amorphous Ga-Zn-O with Ga:Zn = 5:1, O atom (bonded to 3 Ga; 3.85 Å from the defect) at interstitial H (charge -1; as a hydroxyl; nearest metals Ga at 2.4 Å, Ga at 2.5 Å, Ga at 2.5 Å, Ga at 2.6 Å and Zn at 2.6 Å) | DFT-r2SCAN (remark: not checked against measurements; a learned potential made the glass; metals trap two of the electrons; includes a lasting rearrangement of the glass; without the cell's charged background, about 0.2 eV higher per unit of positive charge; with the core hole its sign may differ) | O 1s binding energy shift in the initial-state approximation, relative to the O mean in the pristine film: -0.04 eV | defect-induced initial-state shift in the O 1s binding energy of the same atom: -0.29 eV
Ge(111), with one H on each top Ge atom, etch step (*Ge)SiI3 → *GeI + SiI2(g) (SiI2 leaving), 1.25 nm² cell | RPBE//r2SCAN+rVV10 (remark: not checked against measurements) | reaction energy to the adsorbed products, before desorption: 0.74 eV
a-InGaZnO (In:Ga:Zn = 3:2:1), In atom (bonded to 5 O; 3.46 Å from the defect) at an O vacancy holding one H (charge +1; as H on metal; the missing O was bonded to 1 In, 1 Ga and 2 Zn; nearest metals In at 2.0 Å, Zn at 2.1 Å, Zn at 2.3 Å, Ga at 2.5 Å and In at 3.6 Å) | HSE06 on r2SCAN geometries (remark: such values missed their lab check, which had only other elements; a learned potential made the glass; includes a lasting rearrangement of the glass) | ¹¹⁵In NMR quadrupolar coupling parameter C_Q: -201 MHz
rock-salt PbSe (No. 225), Be_Pb, each chemical potential set to the energy per atom of the pure element | rev-vdW-DF2 with HSE06 band edges (remark: not checked against measurements) | energy of defect formation with the Fermi level at the gap centre: 0.67 eV | energetically most favorable charge state, Fermi level halfway between VBM and CBM: 0.00 e
CO adsorbed on β-Si3N4(0001) bearing 6.0 Si–H bonds and 6.0 NH groups per nm², adsorbed without dissociation, 0.67/nm² | RPBE-D3//r2SCAN+rVV10 (remark: not checked against measurements) | adsorbate binding energy Eb (more negative = stronger binding): -0.17 eV
Si(001)-2×1 without spectator adsorbates, band of the Si-Cl stretch of Cl bonded to Si (one mode per cell) at the reacting site before the step Cl* + H* → HCl(g) (at neighbouring atoms of two dimers in one row (Si-Cl and Ge-H)), supercell cross-section 2.4 nm² | r2SCAN+rVV10 (remark: not checked against measurements) | absolute IR intensity A per cell (E-field perpendicular to the surface): 26 km/mol
amorphous Ga-Zn oxide (Ga:Zn = 1:1), O atom (bonded to 1 Ga and 3 Zn at 1.90 to 1.98 Å), defect-free, quenched sample 6 | r2SCAN with semicore states (remark: such values missed their lab check; a learned potential made the glass) | NQCC C_Q for ¹⁷O: 2.73 MHz
4H-SiC (P63mc), Ru on Si's site, on the hexagonal site of Si, net spin 0 μB at charge 0 and 1 μB at charge -1 | HISS (remark: such barriers missed their lab check, and real ones can be far lower) | Eb,n (classical, CC diagram, q = 0 before capture): 0.10 eV | activation barrier for capture of an electron at charge 0, Marcus model: 0.09 eV
β-Ga2O3, F_O-Mg_Ga pair, +1 charge state, total spin 1/2, 3-coordinate O site (average O–Ga distance 1.91 Å) and 6-coordinate Ga site (average Ga–O distance 2.00 Å), approximate point group C1 | PBEsol on HSE06 geometries | net spin magnetization summed over all F sites: 0.00 electrons | net spin magnetization summed over all Ga sites: -0.01 electrons | net spin magnetization summed over all Mg sites: 0.00 electrons | net spin magnetization summed over all O sites: 1.02 electrons
amorphous Ga-Zn-O with Ga:Zn = 1:2, Zn atom (neighbours O at 1.90, 1.96 and 2.00 Å; H at 1.67 Å; nearest metal Zn at 3.01 Å; 1.67 Å from the defect) at interstitial H (charge -1; as H on metal; nearest metals Zn at 1.7 Å, Zn at 1.8 Å, Zn at 2.7 Å, Zn at 3.0 Å and Zn at 3.3 Å) | LAK on r2SCAN geometries (remark: such values missed their lab check; a learned potential made the glass; usually not the lowest form at this charge; includes a lasting rearrangement of the glass) | nuclear quadrupole coupling constant C_Q of ⁶⁷Zn: -10.6 MHz | quadrupole asymmetry parameter η: 0.84
solid La2(C4H14NSi2)6 (C4H14NSi2 has SMILES C[SiH](C)[N-][SiH](C)C), molecular solid crystallizing in P-1, primitive cell containing 2 formula units | PBE0-D4//rev-vdW-DF2 (remark: the same calculation in rev-vdW-DF2 missed its lab check on differences between like compounds; melting and decomposition are ignored; this method overstates metal-organics' vapor pressures, on average over tenfold) | log10 of the vapor pressure in Pa at 25 °C: -5.6 | log10 of the vapor pressure in Pa at 100 °C: 0.1 | log10 of the vapor pressure in Pa at 150 °C: 2.8 | log10 of the vapor pressure in Pa at 200 °C: 4.9
GaF3(01-12) at its fivefold site, ligand transfer F* + SiHCl(CH3)2 → H* + SiFCl(CH3)2, which hands H to a top Ga atom (originally bonded to 5 F), 2.01 nm² cell | r2SCAN+rVV10 | Bader charge of the reacting Ga atom at the transition state: 2.11 e | Bader charge of the reacting F atom at the transition state: -0.81 e | Bader charge of the reacting Si atom at the transition state: 2.86 e | Bader charge of the reacting H atom at the transition state: -0.58 e
HCOOH* → CHOH* + O* on acac-precovered Ir(211) (1.6 acac/nm²), 1.82 nm² cell, acac: acetylacetonate | harmonic transition-state theory on RPBE//rev-vdW-DF2 (remark: the layer rearranges into a lower form than its reference; the layer has a lower arrangement that the search missed; counts from the reactant's rearranged layer; the top may be too high, as its layer is in a higher form than the reactant's; the search may have missed a lower arrangement of the layer) | log₁₀ of the forward rate constant kf (s⁻¹) at 200 °C: 3.4 | log₁₀ of the forward rate constant kf (s⁻¹) at 300 °C: 4.8 | log₁₀ of the forward rate constant kf (s⁻¹) at 400 °C: 5.8
AlN(0001) with 0.75 ML OH and 0.25 ML H2O on the top-layer Al atoms, band of the Al-O stretch of OH2 bonded to Al (mixed with the motion of the slab's own bonds; 3 modes per cell), supercell cross-section 1.0 nm² | r2SCAN+rVV10 (remark: the slab has an unscreened polarization field) | mean bond length ⟨r⟩ of the stretching bonds: 1.847 angstrom
hexagonal Ru (No. 194), brittle cleavage along a (0001) sheet of Co solutes occupying Ru lattice sites, Co areal density 7.9 nm⁻², i.e. 1 per 2 in-plane primitive cells, uncharged cell, interlayer spacing 2.13 Å at the cut | DFT-r2SCAN (remark: not checked against measurements) | ideal work of separation to form two relaxed surfaces: 5.27 J m-2
H3O⁺-mediated acidic hydrolysis of the Si-H bond of Si(SiH3)(OH)2-H in water (model of silicon), microsolvated by 3 additional H2O, c(etchant) = 1 mol/L, direct path without an adduct | ωB97M-V/SMD//B3LYP-D4 (remark: this method missed its lab check; probably too high, as the hydronium must stay beside the bond) | ΔG‡ at 25 °C (maximum rise in G from the reactants or any prior minimum): 113.7 kJ/mol | log10 of the reaction rate per bond in 1/s from the Eyring equation at 25 °C with 1 M etchant: -7.1 | decimal logarithm of the second-order Eyring rate coefficient per bond in dm³ mol⁻¹ s⁻¹ at 25 °C and infinite dilution: -7.1
a single Ag adatom at an A step (with a square microfacet) of Os(0001) | DFT-PBEsol (remark: the same calculation in r2SCAN+rVV10 missed its lab check on barriers) | migration barrier on the upper terrace, by hopping: 0.104 eV | diffusion barrier for hopping along the lower step edge: 0.411 eV | activation energy for hopping down over the step edge, starting at the upper edge: 0.213 eV | EES (hopping), descent saddle relative to terrace saddle: 0.058 eV
amorphous In-Ga-Zn oxide (In:Ga:Zn = 4:1:1), In atom (with a share of the trapped electrons; neighbours O at 2.12 and 2.16 Å; H at 1.82 Å; nearest metal In at 2.86 Å; 1.44 Å from the defect) at an O vacancy holding one H (charge -1; as H on metal; the missing O was bonded to 3 In; nearest metals In at 1.4 Å, In at 2.2 Å, In at 2.6 Å, In at 3.6 Å and Ga at 3.8 Å) | DFT-r2SCAN (remark: not checked against measurements; a learned potential made the glass; metals trap two of the electrons, and in HSE06 such forms are almost never as stable as charge +1; includes a lasting rearrangement of the glass; without the cell's charged background, about 0.2 eV higher per unit of positive charge; with the core hole its sign may differ) | In 1s binding energy shift in the initial-state approximation, relative to the In mean in the pristine film: 0.75 eV | defect-induced initial-state shift in the In 1s binding energy of the same atom: 0.85 eV
zircon (ZrSiO4), Al_Si-P_Si pair, charge +1, spin 1/2, about Cs symmetry, nucleus: Zr with 8 O at 2.07 to 2.30 Å, 2.23 Å from the atom with the most spin | DFT-HSE06 (remark: the isotropic part is numerically unsure by about 3 MHz; the isotropic part lacks core polarization) | isotropic ⁹¹Zr HFCC: 8.36 MHz
(Sc, P)-codoped t-Hf0.5Zr0.5O2 (P42/nmc) with dopants on 9.38% and 9.38% of cation sites, respectively, fully relaxed, single Hf13Zr13Sc3P3O64 SQS | DFT-r2SCAN (remark: the same calculation in r2SCAN+rVV10 missed its lab check; the tetragonal cell is distorted, and is tetragonal only on average; the cell is held, and may deform if free) | average clamped static dielectric constant: 32.8 | smallest principal component of the clamped static dielectric tensor: 23.0 | middle eigenvalue of the static dielectric tensor at fixed strain: 32.0 | largest principal static relative permittivity ε^S: 43.5
Ga segregated to the Σ3(110) twist grain boundary of bcc Mo, area per solute atom of 0.84 nm² | DFT-r2SCAN (remark: only its sign was checked against measurements) | solute-induced change in the work of separation per solute atom in the Rice-Wang model, lowest-energy site on either fracture surface (negative = embrittling): -1.10 eV | work of separation with solute minus that without, per area (solute at the most stable site of either fracture surface): -0.21 J m-2
α-cristobalite SiO2(101) at a hydroxyl coverage of 4.9 nm⁻² (one OH per silanol Si), reaction O-H* + AsCl3 → O-AsCl2* + HCl (first ligand exchange), slab area 1.63 nm² per cell | r2SCAN+rVV10 | position of the slab's highest filled level on the vacuum scale prior to the reaction step: -8.31 eV | energy of the slab's lowest unoccupied state relative to the vacuum level before reaction: -1.59 eV | change in outward dipole moment per cell from the initial surface to the transition state: 0.05 e Å
amorphous-phase CaMgSi2O6, reaction Ca-O + NH3 → Ca-NH2 + H-O of one molecule with one Ca-O bond, typical-bond average, N = 3 | r2SCAN on r2SCAN+rVV10 geometries (remark: the same calculation in r2SCAN+rVV10 missed its lab check on reaction energies; a learned potential made the glass; the search is unsure in glasses with a metal; many such bonds gave no path; at some sites the attacked bond doesn't fully break; at some sites it includes a lasting rearrangement of the glass) | reaction energy relative to the gas-phase molecule and the pristine glass (negative = exothermic): 1.84 eV
amorphous InGaZnO4 with a surface OH density of 6.9 nm⁻², band of the O-H stretch of hydrogen-bonded OH bonded to Ga and In (the lower in wavenumber of 2 such; one mode per cell) at the reacting site after the step O-H* + MoO2Cl2 → O-MoO2Cl* + HCl, supercell cross-section 1.2 nm² | r2SCAN+rVV10 (remark: such values missed their lab check in r2SCAN+rVV10; one small patch, and a learned potential made the glass; the product may have lower forms; rough for a hydrogen-bonded group) | fundamental frequency in the Morse oscillator model: 2999 cm-1